HfZrO4 in Pc, Al on Hf's site, polar orthorhombic phase, Hf and Zr in alternate (001) planes, charge -1, C1 symmetry by DFT (r2SCAN) → Al–O separation averaged over 3 neighbours of the defect's aluminum atom (96-site supercell, single-k-point sampling) 1.926 angstrom, total magnetic moment (spin contribution) 0 μ_B